First-principles data

At the RPBE at r2SCAN's lattice level, the Mg_Si defect in diamond cubic Si (Fd3̄m, #227) (charge 0, C3v but nearly Td symmetry, atom: the defect's Mg, with 4 Si as neighbours) shows an Einstein frequency along the stiffest axis (all other atoms fixed, 64-site supercell, single k-point) of 297 cm^-1.
At the rev-vdW-DF2 level, H loss from cyclo[C(CHC)CHCCHCHCH]* to the surface, giving cyclo[C(CHC)CCCHCHCH]* + H*, on Ru(0001) (remark: not checked against measurements) shows a ΔE_rxn (species adsorbed separately) of 0.22 eV.